Computed values

Compound & System & Theory & Remark & Activation barrier with respect to the separately adsorbed reactants [eV] \\
\hline
reaction Ru(tmm)(CO)3* + O* → Ru(tmm)(CO)2* + CO2* on Ru(0001) precovered with 10.1 O per nm² & 1.59 nm² cell, tmm: trimethylenemethane & optB88-vdW//rev-vdW-DF2 & the same calculation in rev-vdW-DF2 missed its lab check on clean surfaces' barriers; the barrier may be far too high, as the path may not begin at the reactant's lowest pose; the barrier may be too low, as DFT didn't follow the whole path; DFT didn't follow the whole path & 1.74 \\